DFT results

PBEsol predicts that Ba2Ru2RhAuB4 (C222) (remark: without LO-TO splitting) has a highest-frequency Γ mode without LO–TO splitting of 680 cm^-1.